Computed values

NiAs-type MgTe (P63/mmc), Ti on the Mg site (Ti_{Mg}), 1 in 36 by HSE06 => total magnetic moment per cell 2 Bohr magnetons, maximum atom-resolved spin moment 1.538 Bohr magnetons
cubic BaZrO3 (Pm-3m), H on the O site (H_{O}), 1 in 24 by PBEsol (remark: doubtful) => total magnetic moment per cell 0.225 Bohr magnetons, maximum atom-resolved spin moment 0.022 Bohr magnetons
wurtzite InAs, Bi on the In site (Bi_{In}), 1 in 18 by r2SCAN+D3(BJ) (remark: doubtful) => total magnetic moment per cell 0.126 Bohr magnetons, maximum atom-resolved spin moment 0.016 Bohr magnetons
InAlO3 (R3), neutral Al vacancy (site 1 of 2), 40-atom cell by LDA => total magnetic moment per cell 3 Bohr magnetons, maximum atom-resolved spin moment 0.477 Bohr magnetons
In7GaSe8, neutral In vacancy (site 3 of 3) in a sheet, 32-atom cell by r2SCAN+D3(BJ) (remark: doubtful) => total magnetic moment per cell 0.333 Bohr magnetons, maximum atom-resolved spin moment 0.049 Bohr magnetons
SrIr2P2 (P32), Fe on the Ir site (Fe_{Ir}) (site 1 of 2), 1 in 18 by PBEsol (remark: doubtful) => total magnetic moment per cell 0.413 Bohr magnetons, maximum atom-resolved spin moment 0.177 Bohr magnetons
SrRuO3 (R-3c), neutral O vacancy defect (Vac_{O}), 30-atom cell by HSEsol => total magnetic moment per cell 12 Bohr magnetons, maximum atom-resolved spin moment 1.292 Bohr magnetons
β-MgMoO4, Si on the O site (Si_{O}) (site 2 of 5), 1 in 32 by r2SCAN => total magnetic moment per cell 2 Bohr magnetons